DFT results

formula	symmetry	system	theory	remark	atomic spin population (Voronoi partitioning) [electrons]
4H-SiC	P6_3mc	silicon-on-carbon antisite defect (SiC), 4H polytype, charge +1, spin 1/2, on the quasi-cubic site of C, about C1 symmetry, nucleus: Si with 3 C at 1.85 to 1.87 Å and 1 Si at 2.22 Å, 2.22 Å from the atom with the most spin	PBEsol on HSE06 geometries	-	0.081
β-Si3N4	-	antimony incorporated on the nitrogen sublattice (SbN), charge -3, spin 1/2, on the N site with 3 Si at a mean 1.74 Å, about C1 symmetry, nucleus: Si with 2 N at 1.78 to 1.79 Å, 1 Sb at 2.39 Å and 1 Si at 2.40 Å, 2.39 Å from the atom with the most spin	DD-PBE0 on HSE06 geometries	this charge is never the stable one	0.054
monoclinic HfO2	P2_1/c	oxygen monovacancy (VO), charge -1, spin 1/2, on the O site with 4 Hf at a mean 2.20 Å, about C1 symmetry, nucleus: Hf with 6 O at 2.05 to 2.25 Å, 3.39 Å from the atom with the most spin	DD-PBE0 on HSE06 geometries	-	0.075
diamond cubic Si	Fd-3m	Cu on Si's site, charge 0, spin 1/2, about Cs symmetry, nucleus: Si with 4 Si at 2.35 to 2.36 Å, 3.86 Å from the atom with the most spin, mean of 2 alike	r2SCAN on HSE06 geometries	not the lowest state that a search found; not HSE06's ground state; may be spin-contaminated; sensitive to the k-mesh	0.029
quartz (SiO2)	P3_221	tin–fluorine complex (Sn_Si–F_i), charge 0, spin 1/2, about C1 symmetry, nucleus: Si with 4 O at 1.60 to 1.62 Å, 3.98 Å from the atom with the most spin	r2SCAN on HSE06 geometries	HSE06, which gave the structure, may spread the hole too far	0.000